Task: estimate the r2SCAN+U result for A-site-ordered perovskite ErCu3Fe4O12.
Answer: average vibrational frequency of the erbium atoms 78 cm⁻¹, average vibrational frequency of the copper atoms 270 cm⁻¹, average vibrational frequency of the iron atoms 255 cm⁻¹ and average vibrational frequency of the oxygen atoms 443 cm⁻¹

Q: What does DFT-r2SCAN give for monoclinic BaCuCrSe3 [No. 11]?
A: The phonon band centre is 139 cm⁻¹, the Debye temperature from the mean lattice vibrational frequency is 267 K, the maximum phonon gap is 0 cm⁻¹, the zero-point energy is 25.9 meV per atom and the specific heat at constant volume at 298 K is 0.293 J/g·K.

Q: What does r2SCAN+rVV10 give for orthorhombic CoCrSe2 [No. 25]?
A: The average vibrational frequency of the cobalt atoms is 176 cm⁻¹, the average vibrational frequency of the chromium atoms is 227 cm⁻¹ and the average vibrational frequency of the selenium atoms is 150 cm⁻¹.

Task: estimate the r2SCAN+U result for monoclinic YTiO3 [No. 9].
Answer: average vibrational frequency of the yttrium atoms 193 cm⁻¹, average vibrational frequency of the titanium atoms 283 cm⁻¹ and average vibrational frequency of the oxygen atoms 419 cm⁻¹

Q: What does r2SCAN+rVV10 give for trigonal Sr5Bi2Te2S6 [No. 164]?
A: The average vibrational frequency of the strontium atoms is 122 cm⁻¹, the average vibrational frequency of the bismuth atoms is 74 cm⁻¹, the average vibrational frequency of the tellurium atoms is 100 cm⁻¹ and the average vibrational frequency of the sulfur atoms is 195 cm⁻¹.

Task: estimate the r2SCAN+rVV10 result for monoclinic C2H3K2O5P [No. 14].
Answer: average vibrational frequency of the potassium atoms 131 cm⁻¹, average vibrational frequency of the hydrogen atoms 1628 cm⁻¹, average vibrational frequency of the carbon atoms 885 cm⁻¹, average vibrational frequency of the phosphorus atoms 598 cm⁻¹ and average vibrational frequency of the oxygen atoms 477 cm⁻¹

Q: What does DFT-r2SCAN give for monoclinic Ag2O(SO4) [No. 12]?
A: The phonon band centre is 400 cm⁻¹, the Debye temperature from the mean lattice vibrational frequency is 767 K, the maximum phonon gap is 296 cm⁻¹, the zero-point energy is 74.3 meV per atom and the specific heat at constant volume at 298 K is 0.440 J/g·K.

Q: What does r2SCAN+U give for Ni2Mn3O8 [C2/m]?
A: The average vibrational frequency of the nickel atoms is 221 cm⁻¹, the average vibrational frequency of the manganese atoms is 347 cm⁻¹ and the average vibrational frequency of the oxygen atoms is 494 cm⁻¹.

Q: What does r2SCAN+rVV10 give for ZnInAsSe [R3m]?
A: The average vibrational frequency of the zinc atoms is 133 cm⁻¹, the average vibrational frequency of the indium atoms is 129 cm⁻¹, the average vibrational frequency of the arsenic atoms is 183 cm⁻¹ and the average vibrational frequency of the selenium atoms is 144 cm⁻¹.

Task: estimate the DFT-r2SCAN result for trigonal SrVTeO6 [No. 163].
Answer: average vibrational frequency of the strontium atoms 120 cm⁻¹, average vibrational frequency of the vanadium atoms 314 cm⁻¹, average vibrational frequency of the tellurium atoms 239 cm⁻¹ and average vibrational frequency of the oxygen atoms 446 cm⁻¹

Task: estimate the r2SCAN+U result for orthorhombic Cr2SiO4 [No. 70].
Answer: average vibrational frequency of the chromium atoms 227 cm⁻¹, average vibrational frequency of the silicon atoms 585 cm⁻¹ and average vibrational frequency of the oxygen atoms 494 cm⁻¹

Task: estimate the DFT-r2SCAN result for rhombohedral Sr3CaIrO6 [No. 167].
Answer: average vibrational frequency of the strontium atoms 140 cm⁻¹, average vibrational frequency of the calcium atoms 254 cm⁻¹, average vibrational frequency of the iridium atoms 188 cm⁻¹ and average vibrational frequency of the oxygen atoms 378 cm⁻¹